Simulation summary

At the r²SCAN+rVV10 level, La2PtTe (R3m) shows a La 5d partial density of states at the Fermi level per eV per La atom of 0.37, a La 4f partial density of states at the Fermi level per eV per La atom of 0.038, a Pt 5d partial density of states at the Fermi level per eV per Pt atom of 0.042, a Te 5s partial density of states at the Fermi level per eV per Te atom of 0.002 and a Te 5p partial density of states at the Fermi level per eV per Te atom of 0.059.
According to r2SCAN, Y2Rh5CuB2 (P4/mbm, No. 127) has an Y 4d partial density of states at the Fermi level per eV per Y atom of 0.28, a Rh 4d partial density of states at the Fermi level per eV per Rh atom of 0.53, a Cu 3d partial density of states at the Fermi level per eV per Cu atom of 0.24 and a B 2p partial density of states at the Fermi level per eV per B atom of 0.26.